Simulation summary

Formula	Space group	Method	Result
CsKAu$_{2}$F$_{8}$	Imm2, no. 44	r2SCAN	formation energy per atom -1.9 eV/atom
Pt$_{4}$GaSi	P4/mmm, no. 123	HSE06	min. optical phonon freq. at Γ (imag. as negative) 93.44 cm⁻¹
MoVTe$_{4}$	P$\bar{6}$m2, no. 187	rVV10	total magnetic moment per atom 0.2 μ_B/atom
LaIrSn3	I4mm	PET-OMAD-S (machine-learned potential)	C11 117.7 GPa; C12 64.43 GPa; C13 67.21 GPa; C33 135.8 GPa; C44 -13.47 GPa